First-principles data

Q: What does DFT-PBE give for TiGe$_2$O$_6$ in C222 (remark: doubtful)?
A: The m$_h$* (harmonic average over directions) is 3.554 m₀.